tetragonal CsTl2NbTe4 (No. 121) | DFT-HSE06 | mean atomic volume 41.4 Å³ per atom
tetragonal BaCa3Sb2O (No. 107) | DFT-HSE06 | mean atomic volume 28.5 Å³ per atom
orthorhombic AuSnBi2 (No. 59) | DFT-PBEsol | mean atomic volume 28.0 Å³ per atom
MnFeTi3O8 (Cm) | DFT-r2SCAN (remark: not the ground state) | mean atomic volume 11.1 Å³ per atom
tetragonal MoNi4Pd2Zn (No. 115) | BEEF-vdW | mean atomic volume 13.1 Å³ per atom
orthorhombic Hf2WTiO8 (No. 71) | DFT-PBEsol | mean atomic volume 11.7 Å³ per atom
orthorhombic Ca2SnTe3 (No. 71) | DFT-PBEsol | mean atomic volume 31.4 Å³ per atom
monoclinic Ge6TeSe5 (No. 8) | DFT-PBEsol | mean atomic volume 22.5 Å³ per atom
trigonal Nb2CSe2 (No. 164) | vdW-DF-C09 | mean atomic volume 17.2 Å³ per atom
Hf4P3O (Cmmm) | DFT-r2SCAN | mean atomic volume 16.3 Å³ per atom
orthorhombic CuGa2AsTe2 (No. 22) | optPBE-vdW | mean atomic volume 27.2 Å³ per atom
LaSeO3F (P21/m) | DFT-PBEsol | mean atomic volume 19.1 Å³ per atom
Mg2YAs2 (P-3m1) | DFT-PBEsol | mean atomic volume 21.8 Å³ per atom
monoclinic GaSiSn2Bi2 (No. 6) | DFT-r2SCAN | mean atomic volume 26.8 Å³ per atom
rhombohedral GaAl4N2As3 (No. 160) | PET-OMAD-S (machine-learned potential) | mean atomic volume 17.6 Å³ per atom
trigonal Rb6TeSe5 (No. 157) | DFT-HSE06 | mean atomic volume 41.4 Å³ per atom